DFT results

At the GGA-PBEsol level, a Si dopant on an In site (Si_In) in wurtzite InAs (5.56% Si doping) shows a lattice constant a of 4.297 Å, a lattice constant c of 6.985 Å, a mean distance from the doped site to its 4 nearest neighbours of 2.418 Å and a change in volume per atom of -0.959 %.

At the r2SCAN+D3(BJ) level, Mo2SSe3 [Pmn21] shows a volume of 19.8 Å³ per atom.

According to revTPSS, a neutral vacant Mn site (Va_Mn) in MnSe [P3̄m1, #164] (simulation box of 36 atoms) (remark: doubtful: the moment doesn't fit the electron count, so bands are partly filled on this k-mesh) has a net spin moment of the cell of 4.432 μB and a largest spin moment on one atom of 3.960 μB.

According to GGA-PBEsol, a Cl dopant on an O site (Cl_O) (site 2 of 2) in SrCaTi₂O₆ [I4̄2m, #121] (16.7% Cl doping) has a lattice constant a of 5.504 Å, a lattice constant c of 8.940 Å, a mean distance from the doped site to its 2 nearest neighbours of 2.524 Å and a change in volume per atom of 18.33 %.

According to SevenNet-l3i5 (machine-learned potential), a two-dimensional crystal of PbSnSe₂Te [R3m, #160] (layer count 1) (remark: doubtful: it includes the strain energy of another functional's geometry) has a formation energy of -0.28 eV per atom.

At the GGA-PBE level, As substituting for Se (site 2 of 2) in Cd3S2Se [P3m1] (25% As) (remark: doubtful) shows a net spin moment of the cell of 0.211 μB and a largest spin moment on one atom of 0.192 μB.

At the GGA-PBE level, neutral interstitial C (Cᵢ) in Zr₈CN₇ [P1̄, #2] (simulation box of 32 atoms) shows a density of states within about 0.4 eV of the Fermi level of 0.308 states/eV per atom.

At the RPBE level, a neutral vacant Al site (Va_Al) (14-fold site) in IrCo₂Ni₃Al₆ [I4/mmm, #139] (simulation box of 24 atoms) shows a density of states within about 0.4 eV of the Fermi level of 0.501 states/eV per atom and a spin polarisation near the Fermi level of -1.00 %.